Computed values

Calculations on PO2 [C2] with optPBE-vdW yield an atomic volume of 16.2 Å^3/atom.
Calculations on AgBS2 [I-42d] (-3% (001) biaxial strain) with PBEsol on HSE06 bands with spin–orbit coupling (remark: doubtful) yield a 300 K electron mobility averaged over x, y and z of 341.4 cm²/(V s), a 300 K electron mobility averaged within the strain plane of 339.5 cm²/(V s), an out-of-plane electron mobility at room temperature under in-plane strain of 345.1 cm²/(V s), a directionally averaged hole mobility at room temperature of 80.13 cm²/(V s), a 300 K average hole mobility in the plane of the applied strain of 91.07 cm²/(V s) and a p-type carrier mobility at room temperature, perpendicular to the plane of applied strain of 58.23 cm²/(V s).
With DFT-PBEsol, we obtain for Hg5MgS4Te2 [P3m1] an elastic stiffness coefficient c44 of 12.08 GPa, a Poisson's ratio (Voigt–Reuss–Hill average) of 0.373, a vL (polycrystal) of 3.136 km s⁻¹, a speed of sound (shear waves, polycrystal) of 1.413 km s⁻¹ and a Debye temperature (elastic) of 156.8 K.
Calculations on CoNiTe2O2 [P4mm] with DFT-PBEsol yield a net magnetic moment μ of 0.12 μB/atom.
With revTPSS, we obtain for ordered CdSe0.75Te0.25 [Pm] an enthalpy of formation of -0.49 eV/atom.
Calculations on BaCu2TiS3Se [P1] with DFT (r2SCAN) yield a softest optical mode frequency at q = 0 (negative if unstable) of 46.34 cm^-1.
Calculations on Zr3Rh2AuAl3 [P-62m] with DFT (LDA) yield an enthalpy of formation of -0.80 eV/atom.
Calculations on ordered Mg0.25Cd0.5Hg0.25S [I-42m] ((001) plane strained biaxially by +1%, remaining dimensions unchanged) with DFT-PBEsol yield a softest optical mode frequency at q = 0 (negative if unstable) of 44.03 cm^-1.
Calculations on CaYAu2Ga4 [Amm2] with PET-OMat-S (machine-learned potential) (remark: without LO-TO splitting) yield a top zone-centre optical mode of 202 cm^-1.
Calculations on BaCaAuAg [F-43m] with DFT (r2SCAN) yield an e-ph coupling constant of 0.578 and a mean free path of electrons at room temperature of 4.631 nm.
Calculations on tin disulfide [Ibam] with rSCAN yield a calculated bandgap energy of 2.42 eV. When SnS2 (P-3m1) is measured, the band gap is 2.1 eV (n-type).
With DFT-PBEsol, we obtain for Pb2Ge2SeTe3 [R-3m] a Hill shear modulus of 34.64 GPa, a Young's modulus E in the Hill approximation of 84.86 GPa, an elastic stiffness coefficient c11 of 93.44 GPa, an elastic stiffness coefficient c12 of 20.13 GPa, an elastic stiffness coefficient c13 of 38.54 GPa and an elastic stiffness coefficient c33 of 81.76 GPa.